With rev-vdW-DF2//r2SCAN+rVV10, we obtain for the reaction OH(surface) + 1/2 Cl2(g) → Cl(surface) + 1/2 O2(g) + 1/2 H2(g) on Ge(100)-(2×1) with mixed OH/H termination (one OH and one H on every dimer, all OH on a common side of the row) in which 2.3 OH/nm² have been swapped for Cl (periodic surface cell, 1.28 nm² in area) (remark: r2SCAN+rVV10 missed its lab check on metals) a coverage-averaged reaction energy, 0 → this coverage of 0.96 eV. Calculations on near-surface outward diffusion of atomic C in the Si-terminated ZrSi2(021) slab (b > a > c, C at 1.6 atoms nm⁻², initial state the most stable site ≤ 2.58 Å deep, final state the most stable surface site) with BEEF-vdW on rescaled rev-vdW-DF2 geometries (remark: not checked against measurements; a host atom moved far off its site) yield a zero-point-exclusive overall barrier height of 1.02 eV. With r2SCAN+rVV10, we obtain for the reaction Si-O + CH3OH → Si-OCH3 + H-O of one molecule with one Si-O bond in amorphous HfSiO4 (at one 1.6 Å bond picked for a low transition state, with the attacked Si bonded to 4 O, and the leaving O to 1 Si and 1 Hf at an angle of 151° to the bond, in the product) (remark: a learned potential made the glass; other bonds change too; the attacked bond doesn't fully break) a d(Si–O) between the attacked and leaving atoms of 1.75 Å, a Si(attacked)–O(molecule) distance of 1.76 Å, a d(O_molecule–H_transferred) of 2.30 Å and a separation between the departing oxygen and the hydrogen being transferred of 0.98 Å. Calculations on the arsenic vacancy (V_As) close to the interface of gallium-terminated GaAs(001) with HfO2 (4.7 Å into the GaAs from interface 1, the upper cation-terminated (001) face of GaAs against HfO2, site bonded to 4 Ga) with HSE (remark: one site in one model; the defect moves or rebonds away from this site; this method missed its lab check) yield a 69Ga isotropic hyperfine interaction at the main spin-bearing atom, charge state -2 of 756.4 MHz. With HSE, we obtain for V_N defect in the interface region of Al2O3 on GaN(0001) (d = 0.9 Å into GaN, interface 2: N-polar GaN(000-1)/Al2O3) (remark: one site in one model; a metastable level; this method missed its lab check) a (+2/+1) charge transition level above the VBM of GaN of 0.74 eV. Calculations on CH3CH2I* → C2H5* + I* on EtCp-precovered Ru(0001) (1.9 EtCp/nm²) (slab area 1.59 × 10⁻¹⁴ cm² per cell) with r2SCAN+rVV10//rev-vdW-DF2 (remark: not checked against measurements) yield a reaction energy relative to isolated adsorbed species, without coadsorbate interactions of -1.58 eV. Calculations on a Pt-for-Ta substitution in LiNbO3-type LiTaO3 with r2SCAN with HSE06 band edges yield a no-phonon line energy for electron trapping by the defect in charge state 0 of 3.63 eV, a relaxation energy for electron capture in charge state 0 of 0.72 eV, a ⟨ħω⟩ (e⁻ capture, initial q = 0) of 82 meV, a lower-bound estimate of the Huang–Rhys parameter S for electron trapping in charge state 0 of 8.8, a classical electron capture barrier ΔEb (initial charge 0) of 2.92 eV and a FWHM at 300 K of the luminescence from electron capture by a centre of charge 0 of 0.60 eV. With r2SCAN+rVV10, we obtain for the MoSi2(110)/wz-AlN(0001)/MoSi2(110) stack in short circuit (8 cation planes thick, tetragonal MoSi2 strained to fit the film, abrupt single-domain model, polarized from bottom to top, with one N vacancy in the outermost layer at the top interface, one per 75 Å², neutral cell, planes counted from the interface that the polarization points away from) (remark: not checked against measurements; an electrode reconstructed) an avg. cation Bader charge, cation plane no. 1 of 2.39 e, an avg. cation Bader charge, cation plane no. 2 of 2.40 e, an avg. cation Bader charge, cation plane no. 3 of 2.40 e, an avg. cation Bader charge, cation plane no. 4 of 2.40 e, an avg. cation Bader charge, cation plane no. 5 of 2.40 e and an avg. cation Bader charge, cation plane no. 6 of 2.40 e. With HSE06 ΔSCF on r2SCAN geometries, we obtain for a vacant S site in zinc-blende ZnS (space group F-43m) (charge +2, atom: S with 4 Zn at 2.25 to 2.38 Å, 3.8 Å from the defect) (remark: such values missed their lab check, which had only other elements) a S 2p binding energy shift with respect to the pristine bulk of 0.90 eV. Calculations on the reaction SiCl4* → SiCl3* + Cl* on Si-terminated tetragonal WSi2(112) precovered with 4.8 Cl per nm² (1.24 nm² cell) with harmonic transition-state theory on optB88-vdW//rev-vdW-DF2 (remark: the same calculation in rev-vdW-DF2 missed its lab check on clean surfaces' barriers; the barrier may be too high, as the path starts above the reactants' lowest state; the surface itself rearranges; the layer rearranges into a higher form than its reference, and a lower one may exist) yield a decadic logarithm of the forward rate coefficient in s⁻¹ at 200 °C of -5.0, a decadic logarithm of the forward rate coefficient in s⁻¹ at 300 °C of -2.0, a decadic logarithm of the forward rate coefficient in s⁻¹ at 400 °C of 0.1 and a log₁₀ of the reaction probability per gas-surface collision at 300 °C, without blocking by the layer of -14.9. Calculations on an O atom (bonded to 3 Ga at 1.86 to 1.99 Å) in amorphous GaZnO_x (Ga/Zn = 5/1) (pristine, quenched model 5) with r2SCAN with semicore states (remark: such values missed their lab check; a learned potential made the glass) yield a nuclear quadrupole coupling constant C_Q of ¹⁷O of 5.74 MHz. Calculations on a Ga atom (bonded to 4 O; 2.82 Å from the defect) at an O vacancy (charge +2; the missing O was bonded to 2 In, 1 Ga and 1 Zn; nearest metals Zn at 2.0 Å, Ga at 2.5 Å, In at 2.6 Å, In at 2.7 Å and Ga at 2.8 Å) in In-Ga-Zn oxide (amorphous, 2:1:2 metal atomic ratio) with r²SCAN (remark: not checked against measurements; a learned potential made the glass; without the cell's charged background, about 0.2 eV higher per unit of positive charge; with the core hole its sign may differ) yield an initial-state ΔBE(Ga 1s) vs. the Ga mean in the defect-free film of -0.03 eV and an initial-state ΔBE(Ga 1s) vs. the same atom without the defect of -0.13 eV. Calculations on TS1 in water for HF, accompanied by H3PO4, cleaving the Si-N bond of Si(NHSiH3)(NH2)2-NHSiH3 (cluster model for silicon nitride) (3 further explicit waters, etchant at 1 mol/L, its parts already together, associative path; at this point: Si-F forms) with ωB97M-V/SMD//B3LYP-D4 yield a WBI(Si–N_leaving) of 0.90, a charge of the central Si in Knizia's intrinsic atomic orbital scheme of 1.79 e, an intrinsic atomic orbital (IAO) charge of the departing nitrogen of -1.16 e and a Si-F Wiberg bond order (forming bond) of 0.10. Calculations on an ordered monolayer of the alkyne C8H6 (R-C≡CH → RCC* + ½ H2, R = phenyl) on pristine Ni(111) (molecular coverage 3.21 nm⁻², 1 per periodic cell) with rev-vdW-DF2 (remark: this kind of calculation missed its lab check) yield a monolayer height, measured from the uncoated surface's highest atom to the molecules' highest atom with H omitted of 4.9 Å. Calculations on Si-doped Al Σ5 (210)[001] symmetric tilt grain boundary (fcc) (area per solute atom of 0.89 nm²) with GGA-PBEsol (remark: the same calculation in r2SCAN missed its lab check) yield a segregation energy at the preferred site with respect to the substitutional position in bulk Al (negative = exothermic) of -0.26 eV. With transition-state theory on r2SCAN+rVV10, we obtain for a hydrogen adatom on niobium (110) (remark: this method missed its lab check on barriers) a per-path rate constant for hopping in the lowest-barrier direction at 25 °C of 1.4e+08 s⁻¹, a per-path rate constant for hopping in the lowest-barrier direction at 100 °C of 1.5e+09 s⁻¹, a per-path rate constant for hopping in the lowest-barrier direction at 250 °C of 2.2e+10 s⁻¹ and a per-path rate constant for hopping in the lowest-barrier direction at 400 °C of 9.7e+10 s⁻¹. Calculations on an N dangling bond + H, backed by two Si, near the interface of Si3N4 on polar GaN faces (N-face (000-1) GaN/a-Si3N4 interface 2, 3.4 Å into the Si3N4) with HISS (remark: one site in one model; a lower structure may be missing; a form with H as a separate proton is probably lower; not checked against measurements) yield an energy required to remove the H atom to a free neutral atom at fixed defect charge 0 of 4.51 eV. Calculations on Nb on Sb's site in rhombohedral Sb2Te3 (space group R-3m) (with the pure elements as reservoirs) with r2SCAN+rVV10 with HSE06 band edges (remark: an unsure finite-size correction; not checked against measurements) yield a midgap formation energy of -0.23 eV and a q minimizing the formation energy E_f(q) at EF = Eg/2 above the VBM of 0.00 e. Calculations on Sb substituting for Si at the coincidence interface of C54 TiSi2(001) with two sheets of graphene (one solute atom per 0.59 nm², matched at 1:4 surface cells, rotated by 0.1°, graphene strained by -2.8% and -3.4%, with a the shortest axis and c the longest) with rev-vdW-DF2 (remark: the same calculation in r2SCAN missed its lab check; an idealized interface, with no sites tried inside the graphene; the fracture surfaces are metastable) yield a solute-induced change in the work of separation per solute atom in the Rice-Wang model, solute on the TiSi2 side after fracture (negative = embrittling) of -0.17 eV. With rev-vdW-DF2//r2SCAN+rVV10, we obtain for a neutral Bi atom on Ge's site in clean Ge(001)-2×1, strained by −3.0% in its plane (1.20 nm² cell) (remark: r2SCAN+rVV10 missed its lab check) an E_seg(9→2), negative = favourable of -1.15 eV, an E(layer 3, between dimer rows) − E(layer 9) of -0.39 eV, an E_seg, 9th → 4th layer, between dimer rows (negative if favorable) of -0.34 eV, a ΔE_seg (L9 → L4, sub-dimer-row site), <0 favourable of -0.29 eV and a segregation energy from layer 9 to layer 6, negative if favorable of -0.15 eV. Calculations on the gas-phase oxidative addition CoCp(CO) + GeH4 → CoH(GeH3)Cp(CO) with r2SCAN-D4//ωB97X-D3(BJ) (remark: the same calculation in ωB97M-V missed its lab check on transition metals' reaction enthalpies) yield an enthalpy change from reactants to products at 298 K of -119.6 kJ/mol. Calculations on a Ga atom (bonded to 4 O; 3.00 Å from the defect) at an O vacancy (charge 0; the missing O was bonded to 1 In and 2 Ga; nearest metals In at 1.5 Å, Ga at 1.8 Å, Ga at 2.5 Å, Ga at 3.0 Å and Ga at 3.6 Å) in amorphous InGaO_x (In/Ga = 1/1) with HSE06 on r2SCAN geometries (remark: such values missed their lab check; a learned potential made the glass) yield a ⁷¹Ga quadrupolar coupling constant C_Q of -6.1 MHz. With RPBE//r2SCAN+rVV10, we obtain for the removal of one surface atom as CF4(g) on initially bare diamond(100), with symmetric dimers (2×1), after adsorbing 11.9 HF per nm² (periodic surface cell, 1.01 nm² in area) (remark: not checked against measurements; an upper bound; r2SCAN+rVV10's magnetism here may be an artefact) a ΔE_removal at the most favorable site found, with any ligands drawn from the surface of 5.14 eV. Calculations on the reaction CH3* → CH2* + H* (decomposition of an adsorbed fragment; the group's H moves to a surface N atom that is three or more bonds from its site, and its C atom bonds to a surface In atom that is two bonds from its site) at two bonded surface atoms (In-CH3 and N-H) on otherwise uncovered (11-20) surface of InN (slab model with a 1.40 nm² lateral cell) with rev-vdW-DF2//r2SCAN+rVV10 (remark: r2SCAN+rVV10 missed its lab check on barriers) yield an E_act of 1.29 eV and a backward reaction barrier of 0.51 eV. With PBE0-D3(BJ) on r2SCAN+rVV10 geometries, we obtain for the reaction Si-H + NH3 → Si-NH2 + H2 of one molecule with one Si-H bond in amorphous Si:H at 10 at.% H concentration (cell composition H12Si108) (attack on Si at one representative 1.5 Å bond, its nearest-neighbour distances being 1.50 Å to H and 2.30, 2.32 and 2.32 Å to Si, with the outgoing H attached to 1 Si) (remark: barely checked against measurements; a learned potential made the glass; other bonds change too; probably about 0.2 eV too low, to judge by coupled cluster on molecules; the highest of 2 saddles; includes the molecule's move from another atom, where it may react more easily) a reaction barrier measured from the molecule's most stable state beside the bond of 1.60 eV. With optB86b-vdW on r2SCAN geometries, we obtain for solute Na atoms in Ta4N5 (space group I4/m) (Δμi ≤ 0 and vacancy E_f ≥ 0 as the only bounds on the rich limits, no limits from other compounds) (remark: not checked against measurements; this route is in doubt) a Ta-rich equilibrium activation enthalpy of interstitial diffusion, with its most stable site as the zero of energy of 5.64 eV and a N-rich equilibrium activation enthalpy of interstitial diffusion, with its most stable site as the zero of energy of 6.59 eV. Calculations on the gas-phase conversion of InClI2 to InI3 via protonolysis by HI with release of HCl with r2SCAN-D4//ωB97X-D3(BJ) (remark: the same calculation in ωB97M-V missed its lab check on activation energies; the saddle lies below the separated products) yield an enthalpy barrier at 298 K with respect to the free reactants on the singlet potential energy surface of -29.4 kJ/mol. With harmonic transition-state theory on rev-vdW-DF2, we obtain for the reaction Ir(hfac)(CO)2* → Ir(CF3C(O)CC(CF3)O)(CO)2* + H* on Ir(111) precovered with 1.2 hfac per nm² (1.61 nm² cell, hfac: hexafluoroacetylacetonate) (remark: this method missed its lab check on clean surfaces' barriers; may be too fast, as any rise to the separated fragments isn't counted) a decadic logarithm of the forward rate coefficient in s⁻¹ at 200 °C of 5.8, a decadic logarithm of the forward rate coefficient in s⁻¹ at 300 °C of 7.0, a decadic logarithm of the forward rate coefficient in s⁻¹ at 400 °C of 7.9 and a log₁₀ of the reaction probability per gas-surface collision at 300 °C, without blocking by the layer of 0.0. With r2SCAN + T-matrix and Boltzmann transport, we obtain for a Co-for-In substitution in zinc-blende InAs (space group F-43m) (defect charge -1, spin moment 3 μB, concentration 1·10²⁰ cm⁻³, neglecting scattering by free electrons and holes) (remark: this method missed its lab check on dopants that give free carriers; the defect's scattering is probably a little low; leaves out scattering by the defect's spin or reorientation; the host's gap nearly or wholly closes in this functional) a phonon thermal conductivity at 300 K with mean free paths limited to 20 nm by boundary scattering of 2.91 W/m·K, a phonon thermal conductivity at 300 K with mean free paths limited to 100 nm by boundary scattering of 6.14 W/m·K and a phonon thermal conductivity at 300 K with mean free paths limited to 1000 nm by boundary scattering of 12.4 W/m·K. Calculations on an O atom (bonded to 2 In and 2 Zn; 3.20 Å from the defect) at an O vacancy (charge 0; the missing O was bonded to 1 In and 3 Zn; nearest metals In at 1.4 Å, Zn at 1.9 Å, Zn at 2.0 Å, Zn at 2.2 Å and Zn at 3.2 Å) in In-Ga-Zn oxide (amorphous, 2:1:3 metal atomic ratio) with HSE06 on r2SCAN geometries (remark: such values missed their lab check; a learned potential made the glass) yield a nuclear quadrupole coupling constant C_Q of ¹⁷O of 2.38 MHz. With RPBE-D3(0) on r2SCAN+rVV10 geometries, we obtain for h-BN monolayer (free-standing) with a divacancy, plus one Si atom (remark: r2SCAN+rVV10 missed the one such barrier measured; only between two bound sites, not for getting free; leaving the opening costs more; partly strain, at r2SCAN+rVV10's lattice constant) an E_pen from the most stable site of 0.66 eV. With LAK on r2SCAN geometries, we obtain for an O atom (bonded to 2 In and 2 Ga; to 1 In and 2 Ga without the defect; 3.36 Å from the defect) at an O vacancy holding one H (charge -1; as H on metal; the missing O was bonded to 1 In and 2 Ga; nearest metals In at 1.8 Å, Ga at 1.8 Å, Ga at 2.4 Å, Ga at 3.2 Å and Ga at 3.3 Å) in In-Ga-Zn oxide (amorphous, 1:4:1 metal atomic ratio) (remark: such values missed their lab check; a learned potential made the glass; metals trap two of the electrons, and in HSE06 such forms are almost never as stable as charge +1) a nuclear quadrupole coupling constant C_Q of ¹⁷O of 2.70 MHz.